First-principles data

1. Al₃GaO₆ (space group Cm), V_Al× center (site 1 of 3), supercell of 30 atoms: PBE net spin moment of the cell 3 μB, largest spin moment on one atom 0.477 μB
2. GeMgN₂ (space group P3m1), Al_Ge center, substitution level 1/9: PBE net spin moment of the cell 0.945 μB, largest spin moment on one atom 0.115 μB
3. diamond cubic Si, V_Si× center, supercell of 32 atoms: PW91 (remark: doubtful: the moment doesn't fit the electron count, so bands are partly filled on this k-mesh) net spin moment of the cell 0.667 μB, largest spin moment on one atom 0.039 μB
4. Hf₃O₈Zr (space group Pmm2), Ta_Hf center (site 2 of 2), substitution level 1/6: r2SCAN net spin moment of the cell 1 μB, largest spin moment on one atom 0.718 μB
5. Ge₂O₈PbSi (space group C2), N_O center (site 4 of 4), 6.25% N doping: PBE net spin moment of the cell 1 μB, largest spin moment on one atom 0.687 μB
6. CdO₄SiZn (space group I2₁2₁2₁), P_O center (site 2 of 2), substitution level 1/16: PBEsol+U net spin moment of the cell 1 μB, largest spin moment on one atom 0.330 μB
7. w-BN (space group P63mc), C substituting for N, under -0.75% of biaxial strain in the (0001) plane, 1 in 18: HSE03 (remark: doubtful) net spin moment of the cell 0.500 μB, largest spin moment on one atom 0.117 μB
8. vacancy-ordered double perovskite Br₆Rb₂Sn, Te_Br center, 16.7% Te doping: PBE+D3(BJ) (remark: doubtful: the moment doesn't fit the electron count, so bands are partly filled on this k-mesh) net spin moment of the cell 0.844 μB, largest spin moment on one atom 0.351 μB
9. AuCrO₂ (space group R3̄m), V_Cr× center, supercell of 28 atoms: PBE net spin moment of the cell 15 μB, largest spin moment on one atom 2.495 μB
10. rhombohedral LiNbO₃ (space group R3c), Ti_Nb center, substitution level 1/8: PBEsol+U net spin moment of the cell 1 μB, largest spin moment on one atom 0.168 μB
11. Ge₄SSe₃ (space group Pm), Al_Ge center (site 1 of 4), 12.5% Al doping: mBJ (remark: doubtful) net spin moment of the cell 0.001 μB, largest spin moment on one atom 0.000 μB
12. Bi₂O₂Se (space group I4/mmm), Bi_Se× center, supercell of 25 atoms: PBEsol (remark: doubtful) net spin moment of the cell 0.978 μB, largest spin moment on one atom 0.383 μB
13. mullite-type Al₄Bi₂O₉, N_O center (site 4 of 4), substitution level 1/18: PBEsol net spin moment of the cell 1 μB, largest spin moment on one atom 0.542 μB
14. B4 MgO, V_Mg× center, supercell of 36 atoms: PBE+D3(BJ) net spin moment of the cell 2 μB, largest spin moment on one atom 0.402 μB
15. Al₂CS (space group R3m), Ge_Al center (3-fold site), 7.14% Ge doping: LDA (remark: doubtful) net spin moment of the cell 0.000 μB, largest spin moment on one atom 0.000 μB
16. CsI₃Mn (space group P6₃/mmc), V_I× center, supercell of 30 atoms: r2SCAN (remark: doubtful) net spin moment of the cell 0.002 μB, largest spin moment on one atom 4.420 μB
17. 2H-CuInO2 (space group P63/mmc), neutral Cu vacancy, 32-atom cell: WC net spin moment of the cell 1 μB, largest spin moment on one atom 0.129 μB
18. Hf₂O₈TiZr (space group Pm), In_Hf center (site 1 of 2), substitution level 1/4: PBEsol net spin moment of the cell 1 μB, largest spin moment on one atom 0.202 μB
19. β-InSe (space group P6₃/mmc), Cl_Se center, substitution level 1/16: PBE+D3(BJ) (remark: doubtful: the moment doesn't fit the electron count, so bands are partly filled on this k-mesh) net spin moment of the cell 0.556 μB, largest spin moment on one atom 0.055 μB
20. Al₃B₂GaN₆ (space group P31m), Hg_B center, 25% Hg doping: revPBE+D3 net spin moment of the cell 1 μB, largest spin moment on one atom 0.090 μB
21. Ge₇Si₃Sn₂ (space group P3m1), V_Sn× center (next to 4 Ge), supercell of 36 atoms: r2SCAN (remark: doubtful: the moment doesn't fit the electron count, so bands are partly filled on this k-mesh) net spin moment of the cell 0.560 μB, largest spin moment on one atom 0.210 μB
22. BaCdPF (space group P4/nmm), neutral Cd vacancy, 32-atom cell: PBEsol (remark: doubtful) net spin moment of the cell 0.192 μB, largest spin moment on one atom 0.018 μB
23. S₆SnTi₂ (space group P3̄m1), Bi_S center (site 1 of 3), 16.7% Bi doping: PBE+D3(BJ) (remark: doubtful) net spin moment of the cell 0.184 μB, largest spin moment on one atom 0.093 μB
24. willemite-II N₄Si₃, Al_Si center, substitution level 1/12: PBEsol net spin moment of the cell 0.998 μB, largest spin moment on one atom 0.064 μB